Calculated properties

Formula; Space group; Case; Functional; Mean density of states in a window of roughly ±0.4 eV centred on E_F [states/eV per atom]
ScCoGa3; Pm-3m; Li substituting for Ga (14-fold site), 1 in 18; rVV10; 0.531
CrP; P-6m2; S substituting for P, 25% S; LDA; 0.552
LaRuGe3; I4mm; germanium-site arsenic (5-fold site), 1 in 15; r2SCAN+rVV10; 0.371
MgSc6In; P4/mmm; -; r2SCAN; 1.405
SrPd3Au2; P6/mmm; neutral Au-on-Pd antisite, 36-atom cell; r2SCAN; 0.483
Ca2Zn3InGa4; C222; calcium-site zirconium, 1 in 6; HSE06; 0.216
Hf3NbN4; R-3m; Bi substituting for Nb, 1 in 4; HISS; 0.248
Mg2Sc3Hf; P4/mmm; Cu substituting for Mg, 1 in 8; LDA; 1.185
Rh4CuAl3; Pmmm; -; PBEsol; 0.409
Y5Zn2Bi; I4/mcm; -; r2SCAN; 0.799
Sr2Rh4PdSb3; P-4m2; -; N12; 0.747
TaW2MoP4; P3m1; tungsten-site hafnium (site 1 of 2), 1 in 8; PBEsol; 0.382
Ti3AlC; Cmcm; carbon-site nitrogen, 1 in 6; LDA; 0.713
GeSi3C; Cm; neutral Ge vacancy (next to 3 C and 1 Si), 40-atom cell; LDA; 0.177
BaAu2Ga2; I4/mmm; -; HSE06; 0.452
Ti6AlAs2; P-62m; aluminum-site cadmium, 16.7% Cd; v2-sregTM; 0.648